| crystal | space group | case | method | remark | result |
|---|---|---|---|---|---|
| ordered ZnSe0.25S0.75 | #215 | Ti interstitial, alloy with an ordered atomic arrangement | HSE06 hybrid DFT | a lower state may be missing; less sure for a partly filled d or f shell; the host's gap may be too narrow; this method missed its lab check | (2+/+) level relative to the valence band maximum 1.89 eV; (2+/+) level's depth below the conduction band minimum 1.15 eV |
| ordered Ga0.25Al0.75P | #215 | Pd incorporated on the Al sublattice, alloy with an ordered atomic arrangement | r2SCAN with HSE06 band edges | less sure for a partly filled d or f shell | (+/0) level relative to the valence band maximum 0.57 eV; (+/0) level's depth below the conduction band minimum 1.74 eV; (0/-) level relative to the valence band maximum 1.19 eV; (0/-) level's depth below the conduction band minimum 1.12 eV; (-/2-) level relative to the valence band maximum 1.94 eV; (-/2-) level's depth below the conduction band minimum 0.37 eV |
| Cl adatom (on S face) on free-standing Janus 2H-MoSSe monolayer | - | - | r2SCAN+rVV10 | such values missed their lab check | (+/0) level relative to the valence band maximum 0.43 eV; (+/0) level's depth below the conduction band minimum 1.24 eV; (+1/0) transition level referenced to vacuum -5.45 eV; (0/-) level relative to the valence band maximum 1.24 eV; (0/-) level's depth below the conduction band minimum 0.42 eV; (0/-1) transition level referenced to vacuum -4.64 eV |
| ordered In0.25Al0.75As | #215 | Zr incorporated on the In sublattice, alloy with an ordered atomic arrangement | r2SCAN with HSE06 band edges + a polaron self-interaction correction | less sure for a partly filled d or f shell; this method missed its lab check | (+/0) level relative to the valence band maximum 1.42 eV; (+/0) level's depth below the conduction band minimum 0.74 eV |
| quartz (O2Si) | #154 | C incorporated on the O sublattice next to Hf incorporated on the Si sublattice, charge-state-specific ground-state geometry | HSE06 hybrid DFT | depends on the cell's size; the pair may not be bound; its two charges lie on unlike sites or axes; not checked against measurements | (+/0) level relative to the valence band maximum 2.98 eV; dε(+1/0)/dP, referenced to the VBM 147 meV/GPa; rate of change with pressure of E_C − E_T for the (+1/0) level -42 meV/GPa |
| zinc blende GaP | #216 | Rh incorporated on the Ga sublattice, spin magnetic moments of 3 and 2 μB in charge states -1 and -2, respectively | DD-r2SCAN | - | (-/2-) level relative to the valence band maximum 1.83 eV; (-/2-) level's depth below the conduction band minimum 0.52 eV |
| zinc blende CdTe | #216 | Cr incorporated on the Cd sublattice, spin magnetic moments of 3 and 4 μB in charge states +1 and 0, respectively | DD-r2SCAN | - | (+/0) level relative to the valence band maximum 0.23 eV; (+/0) level's depth below the conduction band minimum 1.56 eV |
| alpha-Al2O3 | #167 | Ag interstitial, spin magnetic moments of 1 and 0 μB in charge states +2 and +1, respectively | HSE06 hybrid DFT | the same atoms are lower as another defect | (2+/+) level relative to the valence band maximum 1.91 eV; (2+/+) level's depth below the conduction band minimum 6.21 eV |
| cubic BP | - | Er incorporated on the B sublattice | r2SCAN with HSE06 band edges | not converged with the cell's size; 4f levels left out | (+/0) level relative to the valence band maximum 0.41 eV; (+/0) level's depth below the conduction band minimum 1.55 eV |
| tetragonal GeO2 | - | Os incorporated on the Ge sublattice, charge-state-specific ground-state geometry | r2SCAN meta-GGA | the spin is unsure; not checked against measurements | (2+/+) level relative to the valence band maximum 0.33 eV; dε(+2/+1)/dP, referenced to the VBM 2 meV/GPa; rate of change with pressure of E_C − E_T for the (+2/+1) level 49 meV/GPa |
| wurtzite CdS | #186 | Pd incorporated on the Cd sublattice | r2SCAN+rVV10 with HSE06 band edges | less sure for a partly filled d or f shell | (+/0) level relative to the valence band maximum 0.69 eV; (+/0) level's depth below the conduction band minimum 1.53 eV; (0/-) level relative to the valence band maximum 1.60 eV; (0/-) level's depth below the conduction band minimum 0.62 eV |
| ordered Mg0.75Cd0.25Te | #215 | Pt incorporated on the Mg sublattice, alloy with an ordered atomic arrangement | r2SCAN+rVV10 with HSE06 band edges | spin-orbit coupling matters here, and is left out; less sure for a partly filled d or f shell; the host's gap may be too narrow | (+/0) level relative to the valence band maximum 0.68 eV; (+/0) level's depth below the conduction band minimum 2.08 eV; (0/-) level relative to the valence band maximum 1.67 eV; (0/-) level's depth below the conduction band minimum 1.09 eV |